We ran r2SCAN+rVV10 on Pb2SbNbO6 [Pmm2] (remark: doubtful: it includes the strain energy of another functional's geometry) and found that its E_form is -1.80 eV per atom.
When Al2SbAs [F-43m] is calculated with PET-OMAD-S+D3(BJ) (machine-learned potential), the E_form is -0.16 eV per atom.
We ran SevenNet-l3i5 (machine-learned potential) on ordered Mg0.5Zn0.5Te [P3m1] and found that its E_form is -0.67 eV per atom.
When Zr4Co4Sb3P [P-43m] is calculated with PBE, the E_form is -0.77 eV per atom.
When InGaPAs [P3m1] is calculated with LDA, the E_form is -0.26 eV per atom.
When Bi2O2ICl [Pmn21] is calculated with MACE-MPA-0+D3(BJ) (machine-learned potential), the E_form is -1.28 eV per atom.
We ran PET-OMat-S (machine-learned potential) on YNb [R-3m] and found that its E_form is 0.46 eV per atom.
When RbPF6 (rubidium hexafluorophosphate) [R-3] is calculated with r2SCAN+D4, the E_form is -3.05 eV per atom.
When AlCu2InO4 [C2/m] is calculated with PBEsol, the E_form is -1.62 eV per atom.
When TiSiO4 (titanium orthosilicate) [Cmmm] is calculated with r2SCAN+rVV10 (remark: doubtful: it includes the strain energy of another functional's geometry), the E_form is -3.13 eV per atom.
We ran PBE+U on Ni3Cu2SnO8 [P63mc] and found that its E_form is -1.21 eV per atom.
We ran PBE+SOC on ordered In0.5Ga0.5Sb [F-43m] (remark: doubtful: it includes the strain energy of another functional's geometry) and found that its E_form is -0.12 eV per atom.
Experiment gives Cu2SnTe3 (phase not stated) a formation enthalpy of -118.7 kJ/mol (298 K, EMF). We ran MACE-MPA-0 (machine-learned potential) on Cu2SnTe3 [Cc] and found that its E_form is -0.17 eV per atom.
When ordered Ga0.625Al0.375Se [P3m1] is calculated with r2SCAN (remark: doubtful: it includes the strain energy of another functional's geometry), the E_form is -0.75 eV per atom.
We ran LDA on zinc-blende germanium carbide (remark: doubtful: it includes the strain energy of another functional's geometry) and found that its E_form is 0.43 eV per atom.
We ran rVV10 on ordered Sn0.5Ge0.5Se [Pmc21] and found that its E_form is -0.36 eV per atom.